{"formula": "4H-Cu", "sg": "P63/mmc", "case": "(10-10) surface, 8.9 Å film", "xc": "LDA", "theoretical energy gap [eV]": 0.00, "experiment": "bulk Cu (phase not stated): band gap = 0 eV (a metal, no gap)"}
{"formula": "CoB", "sg": "Pnma", "case": "(100) face, 5.1 Å thin film", "xc": "MACE-MPA-0 (machine-learned potential)", "E_surf [J m⁻²]": 2.49}
{"formula": "lonsdaleite (C)", "case": "(101̄1) face, hydrogen-terminated film, 12.5 Å thick", "xc": "PBE", "surface energy γ relative to the bulk crystal and gas-phase H₂ [J m⁻²]": -0.952}
{"formula": "WC-type NbN", "xc": "optB88-vdW", "near-Fermi-level density of states (DOS, window half-width ≈ 0.2 eV) [states/eV per atom]": 0.116}
{"formula": "Na₃Li₃CdBr₈", "sg": "C2/m", "xc": "HSE03", "theoretical energy gap [eV]": 4.39}
{"formula": "Bi2Te2Se", "case": "neutral Bi-on-Te antisite in a sheet, 35-atom cell", "xc": "PBE", "remark": "doubtful", "work function Φ [eV]": 5.35}
{"formula": "LaCu2", "sg": "P6/mmm", "case": "(11-20) surface, 6.4 Å film", "xc": "PBEsol", "E_surf [J m⁻²]": 1.32}
{"formula": "Nb₂W₂S₃Se₅", "sg": "P3m1", "xc": "PBE+D3(BJ)", "remark": "doubtful", "near-Fermi-level density of states (DOS, window half-width ≈ 0.4 eV) [states/eV per atom]": 0.369}